Computed values

When Hf3Zr2Se10 (space group C2/m) is calculated with r2SCAN+D3(BJ), the hole conductivity effective mass (directional harmonic mean) is 0.549 m0.
We ran AM05 on K4NaLiB2P4 (space group Cm) and found that its hole conductivity effective mass (directional harmonic mean) is 1.140 m0 and its K₂NaBP₂–K₂LiBP₂ mixing energy (C2/m endmembers as reference) is 4.818 meV per atom.
When Fr5HF4 (space group I4/m) is calculated with HSE12+SOC (remark: doubtful), the hole conductivity effective mass (directional harmonic mean) is 1.370 m0.
We ran vdW-DF2 on Pb3CdSnTe5 (space group Cm) and found that its hole conductivity effective mass (directional harmonic mean) is 0.201 m0.